Q: What does PET-OMat-S (machine-learned potential) give for a substitutional Cu impurity at the Ni site (Cu_Ni) (site 1 of 3) in Ni-Au-Ag-In compound Ni5AuAgIn5 [Cm] (1 in 15)?
A: The substitution energy E_sub is 0.24 eV.

Q: What does r²SCAN+rVV10 give for Sn substituting for As in AsNbO4 [P-1] (1 in 6)?
A: The substitution energy E_sub is 0.50 eV.